Simulation summary

- otherwise unpassivated AlN(10-10) surface, reaction Ga(CH3)3(g) + NH2* → NH(Ga(CH3)2)* + CH4(g) (exchange with a surface group; the two bonds swap partners) at a surface Al atom, H on an adjacent N, 1.23 nm² surface cell: ωB97M-V//r²SCAN+rVV10 (remark: not checked against measurements; other bonds change too; the reference surface relaxed to a lower form; the surface rearranged as it relaxed) forward barrier from an intermediate state 1.94 eV, TS energy vs. separated reactants -1.15 eV, reverse activation barrier with an intermediate as starting state 1.70 eV